Simulation summary

PBEsol predicts that a sheet of InGaSe3 has a calculated E_gap of 0.4 eV.
PBEsol0 predicts that Sc3Ga2AlN6 (space group Cm) has a calculated E_gap of 4.2 eV.
WC predicts that CuAu-ordered In₀.₅Ga₀.₅Sb (uniaxial strain ∥ [100]: +2.4%) has a calculated E_gap of 0.0 eV. In experiments on unstrained In0.5Ga0.5Sb (alloy, F-43m), the band gap is 0.43 eV.
GW (G0W0 from PBE) predicts that zinc-blende boron phosphide (space group F4̄3m) has a calculated E_gap of 2.0 eV. Measurements on it find a band gap of 2.02 eV.
PBE0+D3(BJ)-ATM gives orthorhombic Na₄TiP₂O₉ (space group Cmme) (sheared by +6.75% between the [010] and [100] axes) (remark: doubtful: the step to a band edge, which was taken from another method's bands, may not hold here) a calculated E_gap of 5.3 eV.
r2SCAN+SOC gives tetragonal PtCdSeTe (space group P4/mmm) (in the PtGeSeTe lattice) a calculated E_gap of 0.0 eV.
PBE+D3(BJ) gives tetragonal CsZn₂Al₂ (space group I4/mmm) a calculated E_gap of 0.0 eV.
HSE06@PBE predicts that La2PbSnO6 (space group R-3) (+2.4% uniaxial strain along [11-20]) has a calculated E_gap of 3.7 eV.
PBE gives tetragonal Li₂FeTe₂ (space group P4̄m2) (opposite spins on successive (001) layers) a calculated E_gap of 0.0 eV.
revPBE predicts that rutile-type zinc difluoride (sheared by +0.75% between the [001] and [100] axes) has a calculated E_gap of 3.7 eV. Experimentally, unstrained ZnF2 (P42/mnm) has a band gap of 7.0 eV.
optB88-vdW gives rhombohedral IGZO (space group R3m) (uniaxial strain ∥ [0001]: -3%) a calculated E_gap of 1.5 eV. In experiments on unstrained InGaZnO4 (phase not stated), the band gap is 3.4 eV.
SCAN gives tetragonal ordered Sn₀.₅Ge₀.₅Te (space group P4/mmm) ((001) in-plane biaxial strain of +3%) a calculated E_gap of 0.0 eV.
mBJ gives 3C-gallium(III) phosphide a calculated E_gap of 2.4 eV. Measurements on GaP (F-43m) find a band gap of 2.26 eV (zinc blende, indirect).
mBJ gives orthorhombic PZT 50/50 (space group Amm2) ((001) in-plane biaxial strain of +2.25%) a calculated E_gap of 2.9 eV.
HSE06@PBE gives monoclinic Pb₂Sn₄S₃Se₃ (space group Pm) (uniaxial strain ∥ [001]: -1%) (remark: doubtful: the step to a band edge, which was taken from another method's bands, may not hold here) a calculated E_gap of 0.4 eV.
HSE06@PBE predicts that tetragonal InGaAl₂N₄ (space group P4̄2m) (uniaxially strained by +2% along [100], zero transverse strain) has a calculated E_gap of 2.8 eV.